Computed values

We ran HSE06 on Be2Si2PSb3 (C2) (remark: without LO-TO splitting) and found that its highest Γ-point phonon frequency is 566 1/cm. When monoclinic sodium nickel dioxide (P2_1/c, No. 14) is calculated with PBEsol, the net magnetization is 0.2 μB per atom. When monoclinic Pb3S2BrCl (Cm, No. 8) is calculated with LDA, the formation energy is -0.8 eV per atom. When Mg5CdZn4Sn2 (I4/mmm) is calculated with HISS, the calculated band-gap energy is 0.0 eV. We ran rVV10 on cubic NS2 (Im-3, No. 204) and found that its softest optical mode frequency at q = 0 (negative if unstable) is 31.06 1/cm. We ran r2SCAN on hexagonal molybdenum mononitride (P6_3/mmc, No. 194) and found that its a is 2.846 angstrom, its length of lattice vector c is 11.39 angstrom, its mass per unit volume is 9.141 g/cm³, its average nearest-neighbor distance is 2.156 angstrom, its distance from nitrogen to the closest atom in its first coordination shell is 2.138 angstrom and its distance from N to its farthest first-shell neighbor is 2.211 angstrom. Experimentally, MoN (hexagonal) has a density of 9.2 g/cm³ (298 K). We ran PET-OMat-S (machine-learned potential) on tetragonal ordered Ta0.5Nb0.5W3 (P4/mmm, No. 123) (remark: without LO-TO splitting) and found that its highest Γ-point phonon frequency is 249 1/cm. When hexagonal Zr5MoN6 (P-6m2, No. 187) is calculated with SevenNet-l3i5 (machine-learned potential), the softest optical mode frequency at q = 0 (negative if unstable) is 73.08 1/cm.